Calculated properties

Formula & Symmetry & Case & Theory & Remark & Result \\
\hline
GaAl3N2Sb2 & P-4m2 & - & PBEsol & doubtful: the pseudopotential, basis or grid may have caused an error & lowest optical phonon frequency at Γ (imaginary shown as negative) -164.3 cm-1 \\
AlPbTe3 & P-31m & - & vdW-DF3-opt2 & - & volume per atom 31.7 Å³/atom \\
Fe3Ga & Immm & +1% strain applied along the [010] axis & HSE06 & - & lowest optical phonon frequency at Γ (imaginary shown as negative) 129.7 cm-1 \\
CdBiO2I & I4mm & - & r²SCAN+D4 & - & ΔEf -1.22 eV per atom \\